Q: What does r2SCAN with spin–orbit coupling give for Fe8As (space group I4/mmm, tetragonal)?
A: The magneto-crystalline anisotropy energy density K_MCA is -1.01 MJ/m³ and the magneto-crystalline anisotropy energy E_MCA is -0.086 meV per magnetic atom.

Task: estimate the r2SCAN with spin–orbit coupling result for holes in LiLaGe2 (space group Pnma) (remark: The undoped crystal's own electrons and holes change the coefficient by 10 μV/K or more up to 10²¹ per cm³ at 300 K, up to 10²¹ at 600 K and up to 10²¹ at 900 K, and the second set's often at heavier doping and lower temperature too. Those values, of which some even have their sign reversed, hang on the overlap, and on giving electrons and holes the same relaxation time. r2SCAN can close a real gap. HSE06 gives these bands no gap).
Answer: peak relaxation-time-normalized power factor at 600 K 0.19 ×10¹⁰ W/(m K² s)

Q: What does r²SCAN give for Ti3AuAl2 (space group Cmmm, orthorhombic)?
A: The electric field gradient Vzz at Au is -28.1 ×10²¹ V/m², the EFG asymmetry parameter η at the Au site is 0.08, the magnitude of e²qQ/h at the Au site is 372 MHz and the highest nuclear quadrupole resonance frequency of gold is 186 MHz.

Task: estimate the r2SCAN+rVV10 result for CsCeTeSe (space group P-3m1, trigonal).
Answer: occupied Te 5s band centre relative to the VBM -10.66 eV, 5p orbital population per Te atom (occupied states) 4.8, occupied Te 5p band centre relative to the VBM -2.14 eV, 4p orbital population per Se atom (occupied states) 4.8 and occupied Se 4p band centre relative to the VBM -2.57 eV

Q: What does r²SCAN give for YPt4Sn12 (space group Im-3, cubic)?
A: The electric field gradient Vzz at Pt is 8.56 ×10²¹ V/m² and the EFG asymmetry parameter η at the Pt site is 0.00.

Task: estimate the r2SCAN with HSE06 band edges result for antisite Mo on the Te sublattice in Zn2MoO4(TeO3) (space group P2_1, monoclinic) (at the chemical potential limit most favorable to the defect).
Answer: defect formation energy at the valence band maximum (q = +1) -0.47 eV

Q: What does HSE06 with spin–orbit coupling give for electron carriers in ordered Hg0.2Cd0.8Te (space group R3m, rhombohedral)?
A: The peak relaxation-time-normalized power factor at 300 K is 1.0 ×10¹⁰ W/(m K² s), the peak relaxation-time-normalized power factor at 600 K is 2.8 ×10¹⁰ W/(m K² s) and the peak relaxation-time-normalized power factor at 900 K is 5.0 ×10¹⁰ W/(m K² s).

Q: What does r²SCAN give for BaAuSF (space group Cmme, orthorhombic)?
A: The electric field gradient Vzz at Au is -42.8 ×10²¹ V/m² and the EFG asymmetry parameter η at the Au site is 0.66.

Task: estimate the r2SCAN with HSE06's shift result for melt-quenched amorphous Sb0.6Se0.4 (remark: a learned potential made the glass; this method failed a lab check: Tauc gap, between like materials).
Answer: calculated E_Tauc 0.539 eV

Task: estimate the r2SCAN with spin–orbit coupling result for V4FeNi5 (space group P4/mmm, tetragonal).
Answer: μ_orb of Fe (spins ∥ c) 0.051 μB and local orbital moment on Fe for spin quantisation along the a axis 0.048 μB

Task: estimate the HSE06 result for a defect pair of N incorporated on the O sublattice and Mg incorporated on the Al sublattice in rhombohedral perovskite LaAlO3 (remark: Mg_Al–N_O(+1) is lower with its parts further apart; Mg_Al–N_O(0) is lower with its parts further apart).
Answer: metastable (+1/0) level relative to the valence band maximum 1.60 eV and metastable (+1/0) level's depth below the conduction band minimum 3.86 eV

Q: What does r²SCAN give for Sc2IrAuGa4 (space group Amm2, orthorhombic)?
A: The magnitude of e²qQ/h at the Au site is 219 MHz and the highest nuclear quadrupole resonance frequency of gold is 112 MHz.

Task: estimate the r²SCAN result for a-Ba0.6Al0.4O1.2 on Si (remark: a learned potential made the glass; this method failed its lab check).
Answer: density of the insulating layer 4.589 g cm⁻³ and insulator ε∞ 3.132

Task: estimate the r2SCAN+rVV10 result for the 197Au Mössbauer spectrum of AuIn5Se8 (space group C2).
Answer: electric quadrupole splitting at the gold nucleus 0.55 mm/s, electric field gradient Vzz at Au 5.05 ×10²¹ V/m² and EFG asymmetry parameter η at the Au site 0.41

Task: estimate the r2SCAN with HSE06 band edges result for C incorporated on the N sublattice in La3BO3N2 (space group Pnma, orthorhombic) (Wyckoff 4c, x = 0.24, y = 0.25, z = 0.3, in the chemical potential limit that most favors the defect).
Answer: defect formation energy at the valence band maximum (q = +2) -0.08 eV

Q: What does HSE06 give for SrFePtO6 (space group P312)?
A: The calculated band gap Eg is 0.79 eV.

Task: estimate the r2SCAN with spin–orbit coupling result for Sr3Mn2NbO9 (space group P-3m1, trigonal).
Answer: Mn orbital magnetic moment (spin quantization axis along [0.50 1 −0.96]) -0.010 μB

Q: What does r²SCAN give for PdPtCuIn (space group Pmmm, orthorhombic)?
A: The electric field gradient Vzz at Pt is -15.2 ×10²¹ V/m² and the EFG asymmetry parameter η at the Pt site is 0.94.

Q: What does r2SCAN with spin–orbit coupling give for electron carriers in LaHO (space group P4/nmm, tetragonal)?
A: The peak thermoelectric power factor per relaxation time at 600 K for a thermopower magnitude of 100 μV/K or more is 13 ×10¹⁰ W/(m K² s).

Task: estimate the r2SCAN with spin–orbit coupling result for Ni5Zn2 (space group Cccm, orthorhombic).
Answer: magneto-crystalline anisotropy energy density K_MCA 0.099 MJ/m³, magneto-crystalline anisotropy energy E_MCA 0.010 meV per magnetic atom, anisotropy field 0.94 T, dimensionless magnetic hardness (κ) 1.33 and upper bound on (BH)_max 14 kJ/m³

Q: What does r2SCAN with HSE06 band edges give for Cl on O's site in CaGe2O5 (space group P-1) (site 2i at 0.38 0.23 0.07, in the growth that favours it most)?
A: The defect formation energy at mid-gap is 1.46 eV.

Q: What does r2SCAN with spin–orbit coupling give for half-Heusler MnCuSb?
A: The magneto-crystalline anisotropy energy density K_MCA is 0.38 MJ/m³ and the magneto-crystalline anisotropy energy E_MCA is 0.13 meV per magnetic atom.

Task: estimate the r²SCAN result for Sr5Sn2As (space group I4/mcm).
Answer: minimum Sn–Sn interatomic distance 2.94 Å, minimum Sr–Sn interatomic distance 3.38 Å and minimum Sr–As interatomic distance 3.53 Å

Task: estimate the r2SCAN with spin–orbit coupling result for hole-type charge carriers in 2H-CaGe2 (remark: The undoped crystal's own electrons and holes change the coefficient by 10 μV/K or more up to 10²⁰ per cm³ at 300 K, up to 10²⁰ at 600 K and up to 10²⁰ at 900 K, and the second set's often at heavier doping and lower temperature too. Those values, of which some even have their sign reversed, hang on the overlap, and on giving electrons and holes the same relaxation time. r2SCAN can close a real gap. HSE06 gives these bands no gap).
Answer: peak relaxation-time-normalized power factor at 900 K 4.4 ×10¹⁰ W/(m K² s)

Task: estimate the r²SCAN result for the 193Ir Mössbauer spectrum of CsIrWO6 (space group Imma).
Answer: electric quadrupole splitting at the iridium nucleus -5.11 mm/s, electric field gradient Vzz at Ir -32.0 ×10²¹ V/m² and EFG asymmetry parameter η at the Ir site 0.47

Task: estimate the r2SCAN+rVV10 result for the 193Ir Mössbauer spectrum of IrO(Se2O5)(SeO3) (space group Cc, monoclinic).
Answer: electric quadrupole splitting at the iridium nucleus -2.80 mm/s, electric field gradient Vzz at Ir -16.9 ×10²¹ V/m² and EFG asymmetry parameter η at the Ir site 0.66

Q: What does r2SCAN+rVV10 give for the 193Ir Mössbauer spectrum of BiIrI6 (space group C2)?
A: The electric quadrupole splitting at the iridium nucleus is -0.42 mm/s, the electric field gradient Vzz at Ir is -2.38 ×10²¹ V/m² and the EFG asymmetry parameter η at the Ir site is 0.96.

Task: estimate the r2SCAN with HSE06 band edges result for Al incorporated on the Hf sublattice in Na2HfSi2O7 (space group P-1, triclinic) (at the chemical potential limit most favorable to the defect) (remark: further charges may be stable).
Answer: defect formation energy at mid-gap 0.55 eV

Q: What does r²SCAN give for VCr2Ga (space group P4_2/mmc, tetragonal)?
A: The magnitude of e²qQ/h at the Cr site is 4.89 MHz, the highest nuclear quadrupole resonance frequency of chromium is 2.58 MHz, the electric field gradient Vzz at Ga is -2.71 ×10²¹ V/m², the EFG asymmetry parameter η at the Ga site is 0.93, the magnitude of e²qQ/h at the Ga site is 11.2 MHz and the highest nuclear quadrupole resonance frequency of gallium is 6.36 MHz.

Task: estimate the r²SCAN result for YIrO4 (space group P2_1/c, monoclinic).
Answer: electric field gradient Vzz at Ir 20.8 ×10²¹ V/m², EFG asymmetry parameter η at the Ir site 0.63, magnitude of e²qQ/h at the Ir site 411 MHz and highest nuclear quadrupole resonance frequency of iridium 219 MHz

Task: estimate the HSE06 result for a missing Ge atom in ternary skutterudite Rh2Ge3Se3 (Wyckoff position 18f (0.01, 0.17, 0.84)) (remark: further charges may be stable).
Answer: (-1/-2) level relative to the valence band maximum 0.26 eV, (-1/-2) level's depth below the conduction band minimum 0.71 eV, (-2/-3) level relative to the valence band maximum 0.95 eV and (-2/-3) level's depth below the conduction band minimum 0.02 eV

Q: What does r²SCAN give for VCrFeGa (space group F-43m, cubic)?
A: The magnetic moment on the vanadium atom is -1.44 μB, the magnetic moment on the chromium atom is 2.75 μB, the magnetic moment on the iron atom is 2.49 μB and the magnetic moment on the gallium atom is -0.04 μB.